Calculated properties

With DFT-r2SCAN, we obtain for Y<sub>3</sub>Fe<sub>2</sub>S<sub>8</sub> (space group R-3m) (remark: the magnetic order is undecided) a net magnetic moment μ of 0.69 μB per atom. With DFT-r2SCAN, we obtain for SrBiTe (space group Pmn2<sub>1</sub>) a volume of 37.6 A^3/atom. With a learned potential, Reuss's bound at 300 K, on a structure that the potential relaxed and DFT didn't, we obtain for BeFe<sub>2</sub>(TeO<sub>3</sub>)<sub>4</sub> (space group I-42d) a MLIP-predicted bulk modulus (Reuss average) at 300 K of 36.8 GPa. With DFT-r2SCAN, we obtain for Ti<sub>3</sub>Co<sub>4</sub>Ge<sub>3</sub> (space group Imm2) a volume of 13.6 A^3/atom. Calculations on U4CN3 (space group Pm-3m) with DFT-r2SCAN yield a −ΔE for reaction with Fe(s) of 0.00 eV per atom and a first-step iron uptake by weight of starting material of 0.0 %. Calculations on CeSiO4 (space group I41/amd) with r²SCAN+U yield a calculated direct band gap of 1.95 eV. With DFT-PBE, we obtain for ErMoB4 (space group Cmmm) a bulk modulus K of 220 GPa. With DFT-HSE06, we obtain for LuOCl (space group Pmmn) a calculated band gap of 6.69 eV. With r²SCAN+U, we obtain for ScVF<sub>6</sub> (space group R-3) a calculated band gap of 1.74 eV. Calculations on Cr<sub>3</sub>V<sub>2</sub>S<sub>6</sub>Cl<sub>2</sub> (space group P-3m1) with DFT-r2SCAN yield an E<sub>f</sub> of -1.16 eV per atom. With r²SCAN+rVV10, we obtain for Cs2NaSbF6 (space group Fm-3m) a density of 4.78 g/cm³ and an E<sub>coh</sub> of 3.93 eV per atom. With DFT-HSE06, we obtain for Rb<sub>2</sub>CoO<sub>3</sub> (space group Cmme) a net magnetic moment μ of 0.00 μB per atom.